At the r²SCAN level, the (100) facet of CoIrGeSi (P21) (4.7 Å thick film) shows an E_surf of 1.2 J m-2.
According to PBE+D3(BJ), the (0001) surface of trigonal Te (P3121) (9.9 Å film) (remark: doubtful: it includes the strain energy of another functional's geometry) has an E_surf of 0.6 J m-2.
At the PBEsol level, the (11-20) facet of GaIn2PAs2 (P3m1) (6.2 Å thick film) shows an E_surf of 0.6 J m-2.
At the PBE+D3(BJ) level, the (010) facet of AlGaN2 (Pmc21) (10.9 Å thick film) (remark: doubtful: it includes the strain energy of another functional's geometry) shows an E_surf of 2.1 J m-2.
At the SevenNet-0 (machine-learned potential) level, the (001) facet of tetrarooseveltite (BiAsO4) (8.7 Å thick film) shows an E_surf of 0.4 J m-2.
According to PBE, the (010) facet of GaInPAs (Cm) (10.3 Å thick film) has an E_surf of 0.5 J m-2.
According to MEAM (force field), the (110) surface of L10 PtNi (P4/mmm) (3.8 Å film) has an E_surf of 2.2 J m-2.
At the PET-OMat-S (machine-learned potential) level, the (11-20) surface of CoFe (R-3m) (7.6 Å film) shows an E_surf of 2.4 J m-2.